rutile TiO$_{2}$, (101) film at 50% of the full misfit strain on IrO$_{2}$, space group P21/c by GGA-PBEsol (remark: not checked against measurements) => computed band gap 1.9 eV